Simulation summary

In at the Mo Σ3 (111) symmetric tilt GB with [1-10] tilt axis (bcc), most stable site, one solute atom per 0.69 nm²; r2SCAN meta-GGA; shortest In-Mo distance from the solute 2.87 Å; Bader charge of the In solute -0.04 e; Voronoi volume of the In solute 19.0 Å³